| Formula | Space group | Case | Theory | Remark | Migration barrier at a hydrostatic volumetric strain of -1.5% [eV] | Migration barrier at a hydrostatic volumetric strain of +1.5% [eV] | Migration energy at -2% biaxial strain in the (001) plane [eV] | Migration energy at +2% biaxial strain in the (001) plane [eV] | E_m under [100] uniaxial stress at -1% strain [eV] | E_m under [100] uniaxial stress at +1% strain [eV] |
|---|---|---|---|---|---|---|---|---|---|---|
| monoclinic HfO2 | P21/c | Nb migration by the vacancy mechanism, path: the lowest for long-range travel along one line, on Hf's site, paired with a vacancy of Hf, charge -3 | DFT-r2SCAN | a rival form or path lies close; not checked against measurements | 3.354 | 3.152 | 3.300 | 3.276 | 3.337 | 3.181 |